Simulation summary

formula, system, method, remark, ΔE_ads (negative means binding) [eV]
pyrrole adsorbed on amorphous SiO2 with 4.1 OH per nm², "coverage 0.69 per nm², intact", HSE06-D3//r2SCAN+rVV10, "the same calculation in r2SCAN+rVV10 missed its lab check; one small patch, and a learned potential made the glass; the surface is metastable, as it has a lower form", -0.83
"HCOOH adsorbed on fluorinated α-Al2O3(0001), with 15.3 bridging F per nm²", "coverage 0.73 per nm², intact", HSE06-D3//r2SCAN+rVV10, not checked against measurements, -0.26